DFT results

With rev-vdW-DF2, we obtain for Ru(C6H6)(chd) adsorbed on Ru(0001) precovered with 10.1 H per nm² (1.59 nm² cell, chd: 1,3-cyclohexadiene) (remark: the search may have missed a lower arrangement of the layer) a shortest adsorbate-to-substrate C–Ru bond distance of 2.31 angstrom, a longest ruthenium-carbon bond length in the adsorbate of 2.29 angstrom and a maximum C–C bond distance in the adsorbate of 1.54 angstrom.